Calculated properties

gas-phase dissociative electron attachment e⁻ + EtCOOH → CH3CH2CO2⁻ + H, parent molecule: propionic acid | CCSD(T)//ωB97X-D3(BJ) (remark: not checked against measurements) | thermochemical threshold energy at 0 K: 1.39 eV
CH3CH(a) → CH3C(a) + H(a) on the Al-terminated (110) face of Al3Ti | optB88-vdW//rev-vdW-DF2 (remark: not checked against measurements) | reaction energy (each species adsorbed separately): 0.17 eV
fluorinated rutile SnO2(110) (9.3 F/nm²), reaction Sn(CH3)4* → Sn vacancy + Sn(CH3)4(g) at a top Sn atom (originally bonded to 5 O and 1 F), cell area 1.29 nm² | rev-vdW-DF2//r2SCAN+rVV10 (remark: not checked against measurements; a state may be metastable; sensitive to the slab's thickness; the last uptake includes an O atom's return to its site) | desorption energy of the etch product: 0.73 eV
a-In-Zn-O (cation ratio In:Zn = 1:3), Zn atom (neighbours O at 1.91, 1.97, 2.04 and 2.41 Å; H at 1.81 Å; nearest metal Zn at 2.83 Å; 1.81 Å from the defect) at an O vacancy holding two H (charge +1; as two H on metals; the missing O was bonded to 1 In and 3 Zn; nearest metals In at 1.9 Å, Zn at 2.1 Å, Zn at 2.2 Å, Zn at 2.4 Å and In at 3.3 Å) | LAK on r2SCAN geometries (remark: a learned potential made the glass; the structure isn't a minimum in HSE06; the isotropic part lacks core polarization; this form is never the stable one in HSE06) | isotropic ⁶⁷Zn hyperfine coupling: -52.9 MHz | principal ⁶⁷Zn hyperfine value (smallest in size): -41.6 MHz | principal ⁶⁷Zn hyperfine value (middle in size): -50.4 MHz | principal ⁶⁷Zn hyperfine value (largest in size): -66.7 MHz